Calculated properties

Mg dissolved in ditungsten carbide in P-31m, no. 162 (rich limits from the elemental reference phases or the onset of spontaneous vacancy formation, neglecting secondary compound phases) was studied in PBEsol on r2SCAN geometries (remark: the same calculation in r2SCAN missed its lab check), where its equilibrium E_a for W-vacancy-assisted diffusion from the ground-state site, W-rich equals 5.04 eV and its equilibrium activation energy for diffusion by the W vacancy mechanism, relative to its most stable site (C-rich limit) equals 4.94 eV.